Calculated properties

r2SCAN + SOC run on rock-salt GeSe (Fm-3m) (remark: The undoped crystal's own electrons and holes change the coefficient by 10 μV/K or more up to 10¹⁸ per cm³ at 300 K, up to 10¹⁹ at 600 K and up to 10¹⁹ at 900 K, and the second set's often at heavier doping and lower temperature too. Those values hang on the gap, and on giving electrons and holes the same relaxation time. r2SCAN usually makes a gap too narrow. HSE06 gives these bands a gap of 0.14 eV) finished: intrinsic conductivity normalised by the relaxation time τ at 300 K = 0.86 ×10¹⁸ per Ω m s, intrinsic conductivity normalised by the relaxation time τ at 600 K = 3.4 ×10¹⁸ per Ω m s, intrinsic conductivity normalised by the relaxation time τ at 900 K = 7.8 ×10¹⁸ per Ω m s
r2SCAN + SOC run on tetragonal Nd₂BiN (#129) (remark: The undoped crystal's own electrons and holes change the coefficient by 10 μV/K or more up to 10²⁰ per cm³ at 300 K, up to 10²¹ at 600 K and up to 10²¹ at 900 K, and the second set's often at heavier doping and lower temperature too. Those values, of which some even have their sign reversed, hang on the overlap, and on giving electrons and holes the same relaxation time. r2SCAN can close a real gap. In the DFT code and without spin-orbit coupling, HSE06 gives these bands no gap) finished: intrinsic a-axis conductivity normalised by the relaxation time τ at 300 K = 26 ×10¹⁸ per Ω m s, intrinsic a-axis conductivity normalised by the relaxation time τ at 600 K = 27 ×10¹⁸ per Ω m s, intrinsic a-axis conductivity normalised by the relaxation time τ at 900 K = 32 ×10¹⁸ per Ω m s, undoped electrical conductivity over relaxation time along the c axis at 300 K = 26 ×10¹⁸ per Ω m s, undoped electrical conductivity over relaxation time along the c axis at 600 K = 31 ×10¹⁸ per Ω m s, undoped electrical conductivity over relaxation time along the c axis at 900 K = 36 ×10¹⁸ per Ω m s
r2SCAN + SOC run on tetragonal Sr₄BiAsO (#107) finished: intrinsic a-axis conductivity normalised by the relaxation time τ at 600 K = 0.00020 ×10¹⁸ per Ω m s, intrinsic a-axis conductivity normalised by the relaxation time τ at 900 K = 0.010 ×10¹⁸ per Ω m s, undoped electrical conductivity over relaxation time along the c axis at 600 K = 2.7e-05 ×10¹⁸ per Ω m s, undoped electrical conductivity over relaxation time along the c axis at 900 K = 0.0014 ×10¹⁸ per Ω m s
r2SCAN + SOC run on orthorhombic CuInTiS₄ (#74) (remark: The undoped crystal's own electrons and holes change the coefficient by 10 μV/K or more up to 10¹⁹ per cm³ at 300 K, up to 10²⁰ at 600 K and up to 10²¹ at 900 K, and the second set's often at heavier doping and lower temperature too. Those values hang on the gap, and on giving electrons and holes the same relaxation time. r2SCAN can close a real gap. HSE06 gives these bands a gap of 0.58 eV) finished: undoped electrical conductivity over relaxation time along the c axis at 300 K = 0.29 ×10¹⁸ per Ω m s, undoped electrical conductivity over relaxation time along the c axis at 600 K = 1.1 ×10¹⁸ per Ω m s, undoped electrical conductivity over relaxation time along the c axis at 900 K = 2.6 ×10¹⁸ per Ω m s
HSE06 + SOC run on tetragonal TlAlSe₂ (#140) finished: intrinsic conductivity normalised by the relaxation time τ at 600 K = 0.0023 ×10¹⁸ per Ω m s, intrinsic conductivity normalised by the relaxation time τ at 900 K = 0.052 ×10¹⁸ per Ω m s
r2SCAN + SOC run on CaZnSbF (P4/nmm) (remark: The undoped crystal's own electrons and holes change the coefficient by 10 μV/K or more up to 10¹⁹ per cm³ at 600 K and up to 10¹⁹ at 900 K, and the second set's often at heavier doping and lower temperature too. Those values, of which some even have their sign reversed, hang on the gap, and on giving electrons and holes the same relaxation time. r2SCAN usually makes a gap too narrow. HSE06 gives these bands a gap of 0.76 eV) finished: intrinsic conductivity normalised by the relaxation time τ at 300 K = 0.0020 ×10¹⁸ per Ω m s, intrinsic conductivity normalised by the relaxation time τ at 600 K = 0.21 ×10¹⁸ per Ω m s, intrinsic conductivity normalised by the relaxation time τ at 900 K = 1.3 ×10¹⁸ per Ω m s
r2SCAN + SOC run on tetragonal Mg₂CoH₅ (remark: The undoped crystal's own electrons and holes change the coefficient by 10 μV/K or more up to 10¹⁹ per cm³ at 600 K and up to 10²⁰ at 900 K, and the second set's often at heavier doping and lower temperature too. Those values, of which some even have their sign reversed, hang on the gap, and on giving electrons and holes the same relaxation time. r2SCAN usually makes a gap too narrow. HSE06 gives these bands a gap of 1.32 eV) finished: intrinsic conductivity normalised by the relaxation time τ at 300 K = 0.0017 ×10¹⁸ per Ω m s, intrinsic conductivity normalised by the relaxation time τ at 600 K = 0.19 ×10¹⁸ per Ω m s, intrinsic conductivity normalised by the relaxation time τ at 900 K = 1.2 ×10¹⁸ per Ω m s
HSE06 + SOC run on tetragonal CdIn₂SiAs₄ (#121) finished: intrinsic a-axis conductivity normalised by the relaxation time τ at 600 K = 0.00035 ×10¹⁸ per Ω m s, intrinsic a-axis conductivity normalised by the relaxation time τ at 900 K = 0.015 ×10¹⁸ per Ω m s, undoped electrical conductivity over relaxation time along the c axis at 600 K = 0.00034 ×10¹⁸ per Ω m s, undoped electrical conductivity over relaxation time along the c axis at 900 K = 0.014 ×10¹⁸ per Ω m s